DFT results

optB88-vdW predicts that Nb substituting for Ta in TaW7 (P-4m2) (1 in 4) has a density of states within about 0.4 eV of the Fermi level of 0.526 states/eV per atom. PET-OMAD-S (machine-learned potential) predicts that MgZn₃Mo₄O₁₆ (C2) has a bulk modulus of 142 GPa. r2SCAN+D3(BJ) gives a (010) slab of Rb₂PdO₂ (Cmc2₁) (d_slab = 22.3 Å) an ionization potential of 1.82 eV. HSE06 hybrid DFT predicts that the (100) surface of Ge2Si5 (C2/m) (15.7 Å film, hydrogen-capped) has an electron affinity of 3.53 eV. DFT (PBEsol) gives a Ba dopant on a Sr site (next to 4 Sn and 12 Zn) in Sr₂Zn₅Sn₃ (Cmm2) (substituted fraction x = 1/6) a density of states within about 0.4 eV of the Fermi level of 0.286 states/eV per atom. DFT (PBEsol) gives a (110) slab of LaRhGe (I4₁md) (d_slab = 12.2 Å) a density of states within about 0.2 eV of the Fermi level of 0.696 states/eV per atom. optPBE-vdW gives an I dopant on a S site (site 1 of 4) in Mo₄S₄Se₃Te (P1) (substituted fraction x = 1/8) a substitution energy of 1.71 eV. HSE06 hybrid DFT predicts that Ta₃Zr₃GaBi₂ (P6̄2m) (remark: doubtful: it includes the strain energy of another functional's geometry) has a formation energy of -0.24 eV/atom. optB88-vdW gives a (110)-oriented film of PbO₂ (thickness: approx. 9 Å) an ionization potential of 7.07 eV. r2SCAN+D4 gives Cs2K4I5Br (Amm2) a formation energy of -1.89 eV/atom. r2SCAN+D3(BJ)-ATM gives a (101̄1) slab of α2-Ti₃Al (d_slab = 6.7 Å) a work function of 3.98 eV. OFR2 gives an Ag dopant on a Zr site in 1T-ZrTe₂ (substituted fraction x = 1/9) (remark: doubtful: it includes the strain energy of another functional's geometry) a substitution energy of 4.06 eV. HSE06 hybrid DFT predicts that a (100) slab of HfTi₂Al₂ (P4/mbm) (d_slab = 11.1 Å) has a density of states within about 0.2 eV of the Fermi level of 0.679 states/eV per atom. PBEsol+DMFT predicts that a (0001) slab of VCo₃ (R3̄m) (d_slab = 8.0 Å) has a largest lasting moment of a d shell in the paramagnet of 0.486 μB, a largest instantaneous moment of a d shell of 1.962 μB and a mass enhancement of the quasiparticles of 1.693. BEEF-vdW predicts that a (110) film of Ti3TaNb (about 10 Å thick (on the ordered crystal's own axes), with V for the outermost Nb) has a magnetic moment of 0.08 μB/atom. r2SCAN meta-GGA predicts that Zr₆MnIn₂ (P6̄2m) has a density of states within about 0.4 eV of the Fermi level of 1.029 states/eV per atom. PBEsol+DMFT predicts that NbSi7N8O4 (P1) (close pair) has a largest lasting moment of a d shell in the paramagnet of 0.041 μB and a largest instantaneous moment of a d shell of 1.462 μB. DFT (PBEsol) predicts that Ca3TlN (Pm-3m) has a density of states within about 0.4 eV of the Fermi level of 0.687 states/eV per atom. r2SCAN meta-GGA predicts that a (100) slab of BeZn₂SSe₂ (Imm2) (d_slab = 7.6 Å) has an ionization potential of 6.04 eV. r2SCAN meta-GGA predicts that a Sb dopant on a Se site in ordered Mg₀.₇₅Zn₀.₂₅Se (P4̄3m) (substituted fraction x = 1/16) has a net spin moment of the cell of 1 μB and a largest spin moment on one atom of 0.279 μB. r2SCAN meta-GGA predicts that Co₂PdAl₃ (P4/mmm) has a formation energy of -0.64 eV/atom. DFT (PBEsol) gives a neutral Sn-on-Pd antisite (next to 10 Pd and 2 Sn) in Pd₅Sn (R32) (periodic cell with 24 atoms) a density of states within about 0.4 eV of the Fermi level of 0.599 states/eV per atom. r2SCAN+rVV10 gives La3ScCo4Ge2Si2 (I4mm) a volume of 19.2 Å³/atom. HSE06 hybrid DFT predicts that a neutral C interstitial in RuIrO4 (Cmmm) (24-atom cell, from the pure elements) (remark: doubtful: it includes the strain energy of another functional's geometry) has a formation energy of 3.60 eV. WC predicts that a (100) slab of ScPt₂Zn (I4̄m2) (d_slab = 3.8 Å) has a density of states within about 0.2 eV of the Fermi level of 0.496 states/eV per atom. DFT (PBEsol) gives an Ag dopant on an In site (11-fold site) in ZrPtIn₅ (P4/mmm) (substituted fraction x = 1/20) a substitution energy of -0.32 eV. HSE06 hybrid DFT predicts that a Br dopant on a Se site in Cd₇S₅Se₂ (I4̄m2) (substituted fraction x = 1/4) has a substitution energy of 1.07 eV. r2SCAN meta-GGA predicts that a Pb dopant on an Al site in Ba₃AlO₅ (I4/mcm) (substituted fraction x = 1/8) has a lattice constant a of 7.234 Å, a lattice constant c of 11.80 Å, a mean distance from the doped site to its 4 nearest neighbours of 2.034 Å and a change in volume per atom of 1.411 %. HSE06 hybrid DFT gives a (101) slab of FeAuZn (P4/nmm) (d_slab = 11.3 Å) (remark: doubtful) a spin polarisation near the Fermi level of -24.21 %. r2SCAN meta-GGA predicts that a Zr dopant on a Nb site in Ti₃Ta₄NbC₄ (P3m1) (substituted fraction x = 1/4) has a substitution energy of 0.20 eV. HISS predicts that a (112̄0) slab of Ca₃La₂ (R3̄m) (d_slab = 5.6 Å) has a computed band gap of 0.00 eV. LDA (VWN) gives a N dopant on a C site (next to 3 Hf and 1 Ta) in HfTaSi₂C₄ (P3m1) (x_N = 25%) a density of states within about 0.4 eV of the Fermi level of 0.262 states/eV per atom.